DFT results

At the BEEF-vdW level, a P-on-O substitution (P_O) in Sr2CoO2Br2 (I4/mmm) (1 out of 10) (remark: doubtful: it includes the strain energy of another functional's geometry) shows a substitutional energy of 4.69 eV.

At the r2SCAN meta-GGA level, a Si-on-Ag substitution (Si_Ag) in chalcopyrite AIS (I-42d) (1 out of 10) shows a substitutional energy of 2.60 eV.

At the DFT (PBEsol) level, Si substituting for As (site 1 of 2) in Al5As3Sb2 (Cm) (1 in 15) (remark: doubtful) shows a substitutional energy of 1.61 eV.

According to r²SCAN+D3(BJ)-ATM, a W-on-Mo substitution (W_Mo) (next to 5 Se and 1 Te) in NbMo3Se7Te (P1) (1 out of 6) (remark: doubtful: it includes the strain energy of another functional's geometry) has a substitutional energy of 0.44 eV.

At the MS-B86bl level, a Hg-on-Ag substitution (Hg_Ag) in Rb3KAg2P2 (Pm) (1 out of 8) (remark: doubtful: it includes the strain energy of another functional's geometry) shows a substitutional energy of 0.72 eV.

According to DFT-LDA, a Cd-on-Sn substitution (Cd_Sn) in Cu5Sn (F-43m) (1 out of 4) (remark: doubtful: it includes the strain energy of another functional's geometry) has a substitutional energy of 0.23 eV.

According to DFT-LDA, an In-on-Ag substitution (In_Ag) in Pd2AgSe4 (I41/amd) (1 out of 4) (remark: doubtful: it includes the strain energy of another functional's geometry) has a substitutional energy of -0.52 eV.

At the HSE06 hybrid DFT level, a P-on-O substitution (P_O) (next to 2 Ta) in Ca2Ta2O7 (calcium pyrotantalate) (Fd-3m) (1 out of 28) shows a substitutional energy of 8.32 eV.